Computed values

Compound & Space group & Method & Softest optical mode frequency at q = 0 (negative if unstable) [cm⁻¹] \\
\hline
AgCu$_{2}$GaO$_{4}$ & No. 121 & r²SCAN & 76.09 \\